Calculations on AlNiCo2 in No. 123 with HSE (remark: doubtful: it relaxed to a cell whose proportions differ from the given one's by over 8%) yield a V/N of 11.7 Å³/atom. With r2SCAN+D3(BJ), we obtain for GeBiTe3 in No. 148 a V/N of 33.8 Å³/atom. Calculations on ordered Zr2Te2.5S0.5 in No. 12 (biaxially strained by +3% in the (010) plane) with PET-OMAD-S (machine-learned potential) yield a V/N of 26.5 Å³/atom. Calculations on ordered Ge0.5Sn0.25Si0.25O2 in No. 47 with MACE-MPA-0+D3(BJ) (machine-learned potential) yield a V/N of 9.8 Å³/atom. With r2SCAN+rVV10, we obtain for C22H12Se4 in No. 2 a V/N of 11.4 Å³/atom. Calculations on PtLiRbF6 in No. 149 with GGA-PBEsol yield a V/N of 16.6 Å³/atom. Calculations on Sn2Cu3Ag3 in No. 160 (at p = 4.5 GPa) with GGA-PBEsol yield a V/N of 15.5 Å³/atom. Calculations on Yb4Bi2O in I4/mmm with HSE yield a V/N of 25.2 Å³/atom.